DFT results

Task: estimate the PBEsol result for the (11-20) surface plane of CoAg2Al2 [R3m] (t_film = 8.4 Å).
Answer: work function φ 4.31 eV

Q: What does r2SCAN give for Sn replacing Bi in Ca2ScBiO6 [P2_1/c] (site fraction 1/4)?
A: The lattice parameter a is 5.562 Å, the b is 5.756 Å, the c lattice constant is 9.704 Å, the average distance from the dopant site to its 6 nearest neighbors is 2.065 Å and the volumetric strain based on volume per atom is -0.593 %.

Q: What does PBEsol give for the (100) surface of GdScSi [I4/mmm] (8.3 Å film)?
A: The net spin moment is 2.68 μ_B/atom.

Q: What does r2SCAN give for thortveitite (Sc2Si2O7) [C2/m]?
A: The formation enthalpy is -3.48 eV/atom.